{"compound": "diamond cubic Si", "space_group": "Fd-3m", "system": "B on Si's site next to interstitial Cr, charge +1, spin 2, about Cs symmetry, nucleus: Si with 4 Si at 2.35 to 2.46 Å and 1 Cr at 2.47 Å, 2.47 Å from the atom with the most spin, mean of 2 alike", "method": "HSE06", "net spin within the atom's Voronoi cell [electrons]": 0.052, "site-projected net spin of s character (PAW sphere) [electrons]": -0.004, "integrated p spin density inside the atomic PAW sphere [electrons]": 0.002, "atomic d spin population ρd (PAW sphere) [electrons]": 0.008}